{"compound": "Li2MgGeTe4", "space_group": "I-4, tetragonal", "system": "neutral Li vacancy (V_Li) (site 2 of 2), simulation box of 32 atoms", "method": "r²SCAN", "average outward relaxation of the first-neighbor shell around the defect [Å]": -0.118, "greatest distance moved by any host atom [Å]": 0.157}
{"compound": "Cd3ZnSe2Te2", "space_group": "Pmm2, orthorhombic", "system": "neutral Zn-on-Cd antisite (Zn_Cd) (site 3 of 3), simulation box of 32 atoms", "method": "HSE06", "average outward relaxation of the first-neighbor shell around the defect [Å]": -0.140, "greatest distance moved by any host atom [Å]": 0.145}
{"compound": "Pd13Tl9", "space_group": "P-3m1, trigonal", "system": "neutral Tl vacancy (V_Tl) (site 2 of 3), simulation box of 44 atoms", "method": "r²SCAN", "average outward relaxation of the first-neighbor shell around the defect [Å]": -0.056, "greatest distance moved by any host atom [Å]": 0.233}
{"compound": "Mg2AgO6I", "space_group": "R3", "system": "neutral Ag vacancy, 40-atom cell", "method": "r²SCAN", "average outward relaxation of the first-neighbor shell around the defect [Å]": -0.038, "greatest distance moved by any host atom [Å]": 0.122}
{"compound": "Ni2AgAl3", "space_group": "P3m1, trigonal", "system": "neutral Al vacancy (V_Al) (site 2 of 3), simulation box of 24 atoms", "method": "r²SCAN", "remark": "doubtful: the result may have an error that comes from the set-up or the analysis", "average outward relaxation of the first-neighbor shell around the defect [Å]": -0.123}
{"compound": "LiH2SeI", "space_group": "Pmma, orthorhombic", "system": "neutral I vacancy (V_I), simulation box of 40 atoms", "method": "HSE06", "average outward relaxation of the first-neighbor shell around the defect [Å]": -0.312, "greatest distance moved by any host atom [Å]": 0.688}
{"compound": "DyAl3C3", "space_group": "P63/mmc, hexagonal", "system": "neutral C vacancy (V_C) (5-fold site), simulation box of 42 atoms", "method": "GGA-PBEsol", "average outward relaxation of the first-neighbor shell around the defect [Å]": 0.027, "greatest distance moved by any host atom [Å]": 0.141}
{"compound": "Rh3Sn7", "space_group": "Im-3m, cubic", "system": "neutral Rh vacancy (V_Rh), simulation box of 40 atoms", "method": "r²SCAN", "average outward relaxation of the first-neighbor shell around the defect [Å]": -0.039, "greatest distance moved by any host atom [Å]": 0.055}
{"compound": "HfRh6Ga", "space_group": "P4/mmm, tetragonal", "system": "neutral Rh vacancy (V_Rh) (site 1 of 2), simulation box of 32 atoms", "method": "r²SCAN", "average outward relaxation of the first-neighbor shell around the defect [Å]": -0.019, "greatest distance moved by any host atom [Å]": 0.047}
{"compound": "ordered Mg0.4Zn0.6Te", "space_group": "I-4m2, tetragonal", "system": "neutral Zn vacancy (V_Zn) (site 1 of 2), simulation box of 30 atoms", "method": "r²SCAN", "average outward relaxation of the first-neighbor shell around the defect [Å]": -0.093, "greatest distance moved by any host atom [Å]": 0.135}
{"compound": "FeNi2InC", "space_group": "P4/mmm, tetragonal", "system": "neutral C vacancy (V_C), simulation box of 30 atoms", "method": "r²SCAN", "remark": "not the ground state", "average outward relaxation of the first-neighbor shell around the defect [Å]": -0.021, "greatest distance moved by any host atom [Å]": 0.059}
{"compound": "Ba4SrAu2O8", "space_group": "I4/mmm, tetragonal", "system": "neutral Sr-on-Ba antisite (Sr_Ba), simulation box of 30 atoms", "method": "r²SCAN", "average outward relaxation of the first-neighbor shell around the defect [Å]": -0.069, "greatest distance moved by any host atom [Å]": 0.097}
{"compound": "Co4PtNiAl2", "space_group": "C2/m, monoclinic", "system": "neutral Co-on-Al antisite (Co_Al), simulation box of 32 atoms", "method": "GGA-PBEsol", "average outward relaxation of the first-neighbor shell around the defect [Å]": -0.036, "greatest distance moved by any host atom [Å]": 0.053}
{"compound": "CuFeCl3Br", "space_group": "P1, triclinic", "system": "neutral Br vacancy (V_Br), simulation box of 24 atoms", "method": "GGA-PBEsol", "average outward relaxation of the first-neighbor shell around the defect [Å]": 1.148, "greatest distance moved by any host atom [Å]": 1.542}
{"compound": "Sc3Ni4P4", "space_group": "C2/m, monoclinic", "system": "neutral P vacancy (V_P) (9-fold site), simulation box of 33 atoms", "method": "r²SCAN", "average outward relaxation of the first-neighbor shell around the defect [Å]": 0.027, "greatest distance moved by any host atom [Å]": 0.221}
{"compound": "Hf2TiMo3N6", "space_group": "P1, triclinic", "system": "neutral N vacancy (V_N) (site 1 of 2), simulation box of 36 atoms", "method": "r²SCAN", "average outward relaxation of the first-neighbor shell around the defect [Å]": 0.042, "greatest distance moved by any host atom [Å]": 0.092}
{"compound": "VRh3", "space_group": "P63/mmc, hexagonal", "system": "neutral Rh vacancy (Vac_Rh), simulation box of 24 atoms", "method": "r²SCAN", "average outward relaxation of the first-neighbor shell around the defect [Å]": -0.032, "greatest distance moved by any host atom [Å]": 0.059}
{"compound": "InAl2Sb3", "space_group": "Pm, monoclinic", "system": "neutral In vacancy (V_In) (site 2 of 2), simulation box of 24 atoms", "method": "r²SCAN", "average outward relaxation of the first-neighbor shell around the defect [Å]": -0.194, "greatest distance moved by any host atom [Å]": 0.354}
{"compound": "CrTi2ZrN4", "space_group": "P4/mmm, tetragonal", "system": "neutral N vacancy (V_N) (next to 4 Ti and 2 Zr), simulation box of 32 atoms", "method": "r²SCAN", "average outward relaxation of the first-neighbor shell around the defect [Å]": 0.085, "greatest distance moved by any host atom [Å]": 0.119}
{"compound": "ordered Mg0.5Cd0.5Te", "space_group": "C2/m, monoclinic", "system": "neutral Te vacancy (V_Te) (next to 4 Cd and 2 Mg), simulation box of 48 atoms", "method": "r²SCAN", "average outward relaxation of the first-neighbor shell around the defect [Å]": 0.266, "greatest distance moved by any host atom [Å]": 0.339}
{"compound": "Hf4C3Ge", "space_group": "P63/mmc", "system": "neutral Hf vacancy (6-fold site), 48-atom cell", "method": "r²SCAN", "average outward relaxation of the first-neighbor shell around the defect [Å]": 0.141, "greatest distance moved by any host atom [Å]": 0.147}
{"compound": "VMo6", "space_group": "R-3m", "system": "neutral Mo vacancy (next to 5 Mo and 3 V), 28-atom cell", "method": "r²SCAN", "average outward relaxation of the first-neighbor shell around the defect [Å]": -0.021, "greatest distance moved by any host atom [Å]": 0.033}
{"compound": "Mg3ZnSn2O8", "space_group": "Imm2, orthorhombic", "system": "neutral O vacancy (V_O) (next to 2 Mg, 1 Sn and 1 Zn), simulation box of 28 atoms", "method": "r²SCAN", "average outward relaxation of the first-neighbor shell around the defect [Å]": 0.015, "greatest distance moved by any host atom [Å]": 0.276}
{"compound": "TaNi9Si2", "space_group": "P4/mmm, tetragonal", "system": "neutral Ta vacancy (V_Ta), simulation box of 48 atoms", "method": "r²SCAN", "average outward relaxation of the first-neighbor shell around the defect [Å]": -0.039, "greatest distance moved by any host atom [Å]": 0.087}